We ran DFT (r2SCAN) on BaCaAg2In2 in P-3m1 and found that its width of the hyperbolic frequency range is 0.00 eV and its mean ε2 over 800–2500 nm (interband only, no Drude term) is 26.
We ran DFT (r2SCAN) on SrCaMg2Au4 in No. 166 and found that its width of the hyperbolic frequency range is 0.00 eV and its mean ε2 over 800–2500 nm (interband only, no Drude term) is 22.